Calculated properties

Crystal, Space group, System, Theory, Remark, Result
wurtzite AlN, P63mc, "Sc on Al's site next to a vacancy of N, charge -1, spin 1, about Cs symmetry, nucleus: N with 4 Al at 1.90 to 1.93 Å, 2.95 Å from the atom with the most spin", PBEsol on HSE06 geometries, -, ¹⁴N Fermi contact hyperfine constant 10.9 MHz; ¹⁴N anisotropic hyperfine constant b (A∥ = a + 2b) 0.98 MHz; ¹⁴N nuclear quadrupole coupling constant 0.37 MHz; ∫(ρ↑ − ρ↓) dV over the atom's Voronoi cell 0.056 electrons
wurtzite GaN, P63mc, "Mn on Ga's site next to Sc on Ga's site, charge +1, spin 3/2, about Cs symmetry, nucleus: N with 1 Mn at 1.96 Å and 3 Ga at 1.97 to 1.98 Å, 1.96 Å from the atom with the most spin", r²SCAN on HSE06 geometries, in a test radical the isotropic part was over 25% off the all-electron value, ¹⁴N Fermi contact hyperfine constant 8.91 MHz; ¹⁴N anisotropic hyperfine constant b (A∥ = a + 2b) 1.76 MHz
cubic BN, F-43m, "B-site Cu, charge -1, spin 1/2, about Cs symmetry, nucleus: N with 3 B at 1.49 to 1.51 Å and 1 Cu at 1.82 Å, 1.82 Å from the atom with the most spin", PBEsol on HSE06 geometries, -, ¹⁴N Fermi contact hyperfine constant 3.31 MHz; ¹⁴N anisotropic hyperfine constant b (A∥ = a + 2b) 5.10 MHz; ¹⁴N nuclear quadrupole coupling constant -1.56 MHz; ∫(ρ↑ − ρ↓) dV over the atom's Voronoi cell 0.083 electrons